First-principles data

r²SCAN predicts that an O atom (bonded to 2 In, 1 Ga and 1 Zn; 3.03 Å from the defect) at an O vacancy (charge 0; the missing O was bonded to 3 Ga; nearest metals Ga at 1.2 Å, Ga at 1.7 Å, Ga at 3.0 Å, Zn at 3.1 Å and Ga at 3.5 Å) in In-Ga-Zn oxide (amorphous, 1:4:1 metal atomic ratio) (remark: not checked against measurements; a learned potential made the glass; with the core hole its sign may differ) has an O 1s XPS binding energy shift (initial-state approximation) referenced to the mean of all O sites in the defect-free film of -0.20 eV and an O 1s BE shift (initial state only, same atom, defective minus pristine) of -0.17 eV.

r²SCAN predicts that an O atom (bonded to 3 Ga; 2.77 Å from the defect) at interstitial H (charge -1; as H on metal; nearest metals Ga at 1.6 Å, In at 2.3 Å, Ga at 3.0 Å, In at 3.1 Å and Ga at 3.2 Å) in amorphous In-Ga oxide (In:Ga = 1:5) (remark: not checked against measurements; a learned potential made the glass; usually not the lowest form at this charge; without the cell's charged background, about 0.2 eV higher per unit of positive charge; with the core hole its sign may differ) has an O 1s XPS binding energy shift (initial-state approximation) referenced to the mean of all O sites in the defect-free film of -0.08 eV and an O 1s BE shift (initial state only, same atom, defective minus pristine) of -0.16 eV.

r²SCAN predicts that an O atom (bonded to 1 In and 3 Zn; 2.82 Å from the defect) at interstitial H (charge -1; as H on metal; nearest metals Zn at 1.6 Å, Zn at 1.9 Å, In at 2.0 Å, Zn at 2.2 Å and In at 3.4 Å) in In-Ga-Zn oxide (amorphous, 5:1:6 metal atomic ratio) (remark: not checked against measurements; a learned potential made the glass; usually not the lowest form at this charge; without the cell's charged background, about 0.2 eV higher per unit of positive charge; with the core hole its sign may differ) has an O 1s XPS binding energy shift (initial-state approximation) referenced to the mean of all O sites in the defect-free film of -0.24 eV and an O 1s BE shift (initial state only, same atom, defective minus pristine) of -0.09 eV.

r²SCAN gives an O atom (bonded to 2 In and 1 Zn; to 3 In and 1 Zn without the defect; 2.61 Å from the defect) at interstitial H (charge +1; as a hydroxyl; nearest metals In at 2.6 Å, In at 2.7 Å, In at 2.8 Å, In at 2.9 Å and In at 3.0 Å) in amorphous In-Zn oxide (In:Zn = 5:1) (remark: not checked against measurements; a learned potential made the glass; without the cell's charged background, about 0.2 eV higher per unit of positive charge; with the core hole its sign may differ) an O 1s XPS binding energy shift (initial-state approximation) referenced to the mean of all O sites in the defect-free film of 0.39 eV and an O 1s BE shift (initial state only, same atom, defective minus pristine) of 0.07 eV.

r²SCAN gives an O atom (bonded to 2 Ga and 1 Zn; 3.77 Å from the defect) at an O vacancy (charge +2; the missing O was bonded to 1 Ga and 3 Zn; nearest metals Zn at 2.3 Å, Zn at 2.4 Å, Zn at 2.7 Å, Ga at 3.0 Å and Ga at 3.5 Å) in amorphous Ga-Zn oxide (Ga:Zn = 1:2) (remark: not checked against measurements; a learned potential made the glass; without the cell's charged background, about 0.2 eV higher per unit of positive charge; with the core hole its sign may differ) an O 1s XPS binding energy shift (initial-state approximation) referenced to the mean of all O sites in the defect-free film of 0.25 eV and an O 1s BE shift (initial state only, same atom, defective minus pristine) of 0.14 eV.

r²SCAN predicts that an O atom (bonded to 1 Ga and 3 Zn; 2.87 Å from the defect) at an O vacancy holding one H (charge +1; as H on metal; the missing O was bonded to 2 Ga and 1 Zn; nearest metals Ga at 1.8 Å, Zn at 2.1 Å, Ga at 2.8 Å, Zn at 2.9 Å and Ga at 3.2 Å) in amorphous Ga-Zn-O with Ga:Zn = 1:1 (remark: not checked against measurements; a learned potential made the glass; without the cell's charged background, about 0.2 eV higher per unit of positive charge; with the core hole its sign may differ) has an O 1s XPS binding energy shift (initial-state approximation) referenced to the mean of all O sites in the defect-free film of -0.29 eV and an O 1s BE shift (initial state only, same atom, defective minus pristine) of -0.01 eV.

r²SCAN predicts that an O atom (bonded to 4 In; 3.06 Å from the defect) at interstitial H (charge -1; as a hydroxyl; nearest metals In at 2.6 Å, In at 2.6 Å, In at 2.8 Å, In at 2.9 Å and In at 3.3 Å) in amorphous In-Ga-O with In:Ga = 2:1 (remark: not checked against measurements; a learned potential made the glass; metals trap two of the electrons, and in HSE06 such forms are almost never as stable as charge +1; without the cell's charged background, about 0.2 eV higher per unit of positive charge; with the core hole its sign may differ) has an O 1s XPS binding energy shift (initial-state approximation) referenced to the mean of all O sites in the defect-free film of 0.04 eV and an O 1s BE shift (initial state only, same atom, defective minus pristine) of 0.14 eV.

r²SCAN predicts that an O atom (bonded to 4 Zn; 3.84 Å from the defect) at interstitial H (charge -1; as a hydroxyl; nearest metals Zn at 2.4 Å, Zn at 2.4 Å, Zn at 2.4 Å, Zn at 2.6 Å and Zn at 2.7 Å) in amorphous In-Zn-O with In:Zn = 1:5 (remark: not checked against measurements; a learned potential made the glass; metals trap two of the electrons, and in HSE06 such forms are almost never as stable as charge +1; includes a lasting rearrangement of the glass; without the cell's charged background, about 0.2 eV higher per unit of positive charge; with the core hole its sign may differ) has an O 1s XPS binding energy shift (initial-state approximation) referenced to the mean of all O sites in the defect-free film of 0.19 eV and an O 1s BE shift (initial state only, same atom, defective minus pristine) of -0.48 eV.

r²SCAN predicts that an O atom (bonded to 1 In, 1 Ga and 2 Zn; 3.34 Å from the defect) at an O vacancy (charge +2; the missing O was bonded to 1 Ga and 3 Zn; nearest metals Zn at 2.2 Å, Ga at 2.2 Å, Zn at 2.2 Å, Zn at 2.6 Å and Ga at 3.2 Å) in In-Ga-Zn oxide (amorphous, 2:1:3 metal atomic ratio) (remark: not checked against measurements; a learned potential made the glass; includes a lasting rearrangement of the glass; without the cell's charged background, about 0.2 eV higher per unit of positive charge; with the core hole its sign may differ) has an O 1s XPS binding energy shift (initial-state approximation) referenced to the mean of all O sites in the defect-free film of 0.59 eV and an O 1s BE shift (initial state only, same atom, defective minus pristine) of 0.01 eV.

r²SCAN gives an O atom (bonded to 1 In and 3 Zn; 2.94 Å from the defect) at an O vacancy holding one H (charge +1; as H on metal; the missing O was bonded to 3 In; nearest metals In at 1.9 Å, In at 2.3 Å, In at 2.6 Å, Zn at 3.3 Å and Zn at 3.3 Å) in amorphous In-Zn-O with In:Zn = 1:1 (remark: not checked against measurements; a learned potential made the glass; includes a lasting rearrangement of the glass; without the cell's charged background, about 0.2 eV higher per unit of positive charge; with the core hole its sign may differ) an O 1s XPS binding energy shift (initial-state approximation) referenced to the mean of all O sites in the defect-free film of 0.26 eV and an O 1s BE shift (initial state only, same atom, defective minus pristine) of -0.02 eV.

r²SCAN predicts that an O atom (bonded to 1 Ga and 2 Zn; 3.01 Å from the defect) at interstitial H (charge -1; as H on metal; nearest metals Zn at 1.6 Å, In at 1.9 Å, In at 2.8 Å, Ga at 3.1 Å and In at 3.4 Å) in In-Ga-Zn oxide (amorphous, 3:2:1 metal atomic ratio) (remark: not checked against measurements; a learned potential made the glass; usually not the lowest form at this charge; includes a lasting rearrangement of the glass; without the cell's charged background, about 0.2 eV higher per unit of positive charge; with the core hole its sign may differ) has an O 1s XPS binding energy shift (initial-state approximation) referenced to the mean of all O sites in the defect-free film of -0.20 eV and an O 1s BE shift (initial state only, same atom, defective minus pristine) of 0.07 eV.

r²SCAN gives an O atom (bonded to 2 In and 2 Ga; 3.84 Å from the defect) at interstitial H (charge -1; as H on metal; nearest metals Ga at 1.7 Å, Ga at 2.0 Å, In at 3.1 Å, In at 3.1 Å and In at 3.3 Å) in amorphous In-Ga oxide (In:Ga = 1:1) (remark: not checked against measurements; a learned potential made the glass; usually not the lowest form at this charge; without the cell's charged background, about 0.2 eV higher per unit of positive charge; with the core hole its sign may differ) an O 1s XPS binding energy shift (initial-state approximation) referenced to the mean of all O sites in the defect-free film of -0.30 eV and an O 1s BE shift (initial state only, same atom, defective minus pristine) of -0.23 eV.

r²SCAN gives an O atom (bonded to 1 Ga and 2 Zn; 2.88 Å from the defect) at an O vacancy holding two H (charge +2; as one H on metal and a hydroxyl; the missing O was bonded to 1 Ga and 3 Zn; nearest metals Ga at 1.7 Å, Zn at 2.1 Å, Zn at 2.1 Å, Zn at 2.3 Å and Zn at 3.4 Å) in amorphous Ga-Zn-O with Ga:Zn = 1:5 (remark: not checked against measurements; a learned potential made the glass; without the cell's charged background, about 0.2 eV higher per unit of positive charge; with the core hole its sign may differ) an O 1s XPS binding energy shift (initial-state approximation) referenced to the mean of all O sites in the defect-free film of -0.41 eV and an O 1s BE shift (initial state only, same atom, defective minus pristine) of 0.08 eV.

r²SCAN gives an O atom (neighbours Zn at 1.89 Å (which has 4 O), Zn at 1.96 Å (5 O), In at 1.98 Å (5 O); 2.5 Å from the defect) at an O vacancy with one H 3.7 Å away (charge -1; as H on metal; the missing O was bonded to 4 In; the metals nearest to the vacant site are Ga at 1.7 Å, In at 1.7 Å, In at 1.8 Å, In at 3.2 Å and Zn at 3.6 Å) in In-Ga-Zn oxide (amorphous, 4:1:1 metal atomic ratio) (remark: not checked against measurements; a learned potential made the glass; it may ionize in a larger cell; metals trap two of the electrons, and in HSE06 such forms are almost never as stable as charge +1; without the cell's charged background, about 0.2 eV higher per unit of positive charge; with the core hole its sign may differ) an O 1s XPS binding energy shift (initial-state approximation) referenced to the mean of all O sites in the defect-free film of -0.67 eV and an O 1s BE shift (initial state only, same atom, defective minus pristine) of -0.72 eV.

r²SCAN gives an O atom (bonded to 2 Ga and 1 Zn; 3.09 Å from the defect) at an O vacancy (charge 0; the missing O was bonded to 2 Ga and 1 Zn; nearest metals Ga at 1.4 Å, Ga at 1.7 Å, Zn at 2.3 Å, Ga at 3.1 Å and Ga at 3.1 Å) in amorphous Ga-Zn-O with Ga:Zn = 2:1 (remark: not checked against measurements; a learned potential made the glass; with the core hole its sign may differ) an O 1s XPS binding energy shift (initial-state approximation) referenced to the mean of all O sites in the defect-free film of -0.39 eV and an O 1s BE shift (initial state only, same atom, defective minus pristine) of -0.15 eV.

r²SCAN gives an O atom (bonded to 1 In and 2 Ga; 2.43 Å from the defect) at an O vacancy holding one H (charge +1; as H on metal; the missing O was bonded to 1 In and 3 Ga; nearest metals Ga at 1.9 Å, Ga at 1.9 Å, Ga at 2.2 Å, In at 2.3 Å and Ga at 3.4 Å) in amorphous In-Ga-O with In:Ga = 1:2 (remark: not checked against measurements; a learned potential made the glass; without the cell's charged background, about 0.2 eV higher per unit of positive charge; with the core hole its sign may differ) an O 1s XPS binding energy shift (initial-state approximation) referenced to the mean of all O sites in the defect-free film of 0.52 eV and an O 1s BE shift (initial state only, same atom, defective minus pristine) of 0.43 eV.

r²SCAN gives an O atom (bonded to 2 Ga and 1 Zn; to 3 Ga and 1 Zn without the defect; 3.12 Å from the defect) at an O vacancy (charge 0; the missing O was bonded to 3 Ga; nearest metals Ga at 1.5 Å, Ga at 1.8 Å, Ga at 2.4 Å, Zn at 3.2 Å and Ga at 3.5 Å) in amorphous Ga-Zn-O with Ga:Zn = 5:1 (remark: not checked against measurements; a learned potential made the glass; with the core hole its sign may differ) an O 1s XPS binding energy shift (initial-state approximation) referenced to the mean of all O sites in the defect-free film of -0.14 eV and an O 1s BE shift (initial state only, same atom, defective minus pristine) of 0.02 eV.

r²SCAN gives an O atom (bonded to 3 In and 2 Zn; to 3 In and 1 Zn without the defect; 2.79 Å from the defect) at an O vacancy holding two H (charge 0; as two H on metals; the missing O was bonded to 3 In and 1 Zn; nearest metals In at 2.1 Å, In at 2.1 Å, Zn at 2.3 Å, In at 2.5 Å and Zn at 2.9 Å) in amorphous In-Ga-Zn oxide (In:Ga:Zn = 3:1:1) (remark: not checked against measurements; a learned potential made the glass; with the core hole its sign may differ) an O 1s XPS binding energy shift (initial-state approximation) referenced to the mean of all O sites in the defect-free film of 0.24 eV and an O 1s BE shift (initial state only, same atom, defective minus pristine) of 0.08 eV.

r²SCAN predicts that an O atom (bonded to 1 In, 1 Ga and 1 Zn; 3.40 Å from the defect) at an O vacancy with one H 4.2 Å away (charge -1; as H on metal; the missing O was bonded to 2 In and 1 Zn; the metals nearest to the vacant site are In at 1.6 Å, In at 1.8 Å, Zn at 2.2 Å, Zn at 2.6 Å and In at 3.4 Å) in amorphous InGaZnO4 of low density (5.24 g/cm³) (remark: not checked against measurements; a learned potential made the glass; metals trap two of the electrons, and in HSE06 such forms are almost never as stable as charge +1; without the cell's charged background, about 0.2 eV higher per unit of positive charge; with the core hole its sign may differ) has an O 1s XPS binding energy shift (initial-state approximation) referenced to the mean of all O sites in the defect-free film of -0.51 eV and an O 1s BE shift (initial state only, same atom, defective minus pristine) of 0.30 eV.

r²SCAN predicts that an O atom (bonded to 3 In and 1 Zn; 3.42 Å from the defect) at an O vacancy (charge 0; the missing O was bonded to 3 In; nearest metals In at 2.1 Å, In at 2.2 Å, In at 2.8 Å, In at 3.6 Å and In at 3.6 Å) in In-Ga-Zn oxide (amorphous, 10:1:1 metal atomic ratio) (remark: not checked against measurements; a learned potential made the glass; it may ionize in a larger cell; includes a lasting rearrangement of the glass; with the core hole its sign may differ) has an O 1s XPS binding energy shift (initial-state approximation) referenced to the mean of all O sites in the defect-free film of -0.40 eV and an O 1s BE shift (initial state only, same atom, defective minus pristine) of -0.11 eV.

r²SCAN predicts that an O atom (of a hydroxyl; neighbours Ga at 1.93 Å (which has 4 O), Zn at 1.98 Å (4 O), In at 2.43 Å (6 O); H at 0.985 Å; 0.99 Å from the defect) at an O vacancy holding two H (charge +2; as one H on metal and a hydroxyl; the missing O was bonded to 2 Ga and 1 Zn; nearest metals Ga at 1.6 Å, Zn at 2.7 Å, Ga at 2.8 Å, Ga at 2.8 Å and Ga at 3.1 Å) in In-Ga-Zn oxide (amorphous, 1:2:1 metal atomic ratio) (remark: not checked against measurements; a learned potential made the glass; without the cell's charged background, about 0.2 eV higher per unit of positive charge; with the core hole its sign may differ) has an O 1s XPS binding energy shift (initial-state approximation) referenced to the mean of all O sites in the defect-free film of 1.32 eV and an O 1s BE shift (initial state only, same atom, defective minus pristine) of 2.01 eV.

r²SCAN predicts that an O atom (bonded to 1 In, 1 Ga and 1 Zn; 3.49 Å from the defect) at interstitial H (charge -1; as H on metal; nearest metals Ga at 1.6 Å, Ga at 2.3 Å, Ga at 2.5 Å, Ga at 2.7 Å and Ga at 3.0 Å) in In-Ga-Zn oxide (amorphous, 2:3:1 metal atomic ratio) (remark: not checked against measurements; a learned potential made the glass; usually not the lowest form at this charge; without the cell's charged background, about 0.2 eV higher per unit of positive charge; with the core hole its sign may differ) has an O 1s XPS binding energy shift (initial-state approximation) referenced to the mean of all O sites in the defect-free film of -0.77 eV and an O 1s BE shift (initial state only, same atom, defective minus pristine) of 0.02 eV.

r²SCAN gives an O atom (bonded to 3 In; 3.27 Å from the defect) at an O vacancy with one H 3.3 Å away (charge -1; as H on metal; the missing O was bonded to 3 In and 1 Zn; the metals nearest to the vacant site are In at 1.7 Å, In at 2.1 Å, In at 2.5 Å, In at 2.7 Å and Zn at 3.7 Å) in amorphous In-Ga-Zn oxide (In:Ga:Zn = 3:1:2) (remark: not checked against measurements; a learned potential made the glass; it may ionize in a larger cell; metals trap two of the electrons, and in HSE06 such forms are almost never as stable as charge +1; without the cell's charged background, about 0.2 eV higher per unit of positive charge; with the core hole its sign may differ) an O 1s XPS binding energy shift (initial-state approximation) referenced to the mean of all O sites in the defect-free film of -0.76 eV and an O 1s BE shift (initial state only, same atom, defective minus pristine) of -0.10 eV.

r²SCAN predicts that an O atom (bonded to 3 In and 1 Zn; 3.72 Å from the defect) at an O vacancy with one H 2.8 Å away (charge -1; as H on metal; the missing O was bonded to 3 In; the metals nearest to the vacant site are In at 1.4 Å, Zn at 2.0 Å, Zn at 2.4 Å, In at 2.5 Å and Zn at 3.2 Å) in amorphous In-Zn-O with In:Zn = 2:1 (remark: not checked against measurements; a learned potential made the glass; the structure isn't a minimum in HSE06; it may ionize in a larger cell; metals trap two of the electrons, and in HSE06 such forms are almost never as stable as charge +1; without the cell's charged background, about 0.2 eV higher per unit of positive charge; with the core hole its sign may differ) has an O 1s XPS binding energy shift (initial-state approximation) referenced to the mean of all O sites in the defect-free film of -0.27 eV and an O 1s BE shift (initial state only, same atom, defective minus pristine) of 0.11 eV.